Ti(NH2)I4(ads) → Ti(NH)I4(ads) + H(ads) on TiN(100) with mixed N/Ti termination by rev-vdW-DF2 => N-H distance in the transition state (breaking bond) 1.40 Å, magnitude of the transition state's imaginary frequency (rigid slab) 1382 cm-1, net Bader charge on the adsorbate in the transition state -0.86 e, zero-point correction to the forward barrier -0.15 eV
the reaction MoO(NH3)Cl4* → MoO(NH2)Cl4* + H* on Mo/N-terminated β-Mo2N(001) by rev-vdW-DF2 (remark: a much lower path may exist) => N-H distance in the transition state (breaking bond) 1.40 Å, magnitude of the transition state's imaginary frequency (rigid slab) 1409 cm-1, net Bader charge on the adsorbate in the transition state -1.92 e, zero-point correction to the forward barrier -0.16 eV
reaction Ta(N(CH3)2)3(NH3)* → Ta(HN(CH3)2)(N(CH3)2)2(NH2)* on N-terminated ε-TaN(10-11) by rev-vdW-DF2 => N-H distance in the transition state (breaking bond) 1.31 Å, N-H distance in the transition state (forming bond) 1.32 Å, magnitude of the transition state's imaginary frequency (rigid slab) 1316 cm-1, net Bader charge on the adsorbate in the transition state 0.00 e, zero-point correction to the forward barrier -0.19 eV
CH3C(CH3)NH* → CH3C(CH3)N* + H* on Mo(321) by rev-vdW-DF2 => N-H distance in the transition state (breaking bond) 1.37 Å, magnitude of the transition state's imaginary frequency (rigid slab) 1269 cm-1, net Bader charge on the adsorbate in the transition state -0.95 e, zero-point correction to the forward barrier -0.20 eV